Simulation summary

[r2SCAN+rVV10] ScGeBO5 (C2/c): calculated band gap = 4.74 eV
[r2SCAN+U] Ti2BaO4 (Pmmn): largest atomic moment = 0.66 μB, magnetisation = 0.00 T, lead of parallel spins over the best other order = -18 meV per magnetic atom
[G0W0@r2SCAN (with r2SCAN's spin-orbit coupling added)] Cd3B2O6 (R-3c): calculated least direct gap by G0W0 with spin-orbit coupling = 3.95 eV, calculated excess of the least direct gap over the band gap by G0W0 with spin-orbit coupling = 0.13 eV
[r2SCAN+U] CuZnV2O6 (P-1): volume = 10.7 Å³ per atom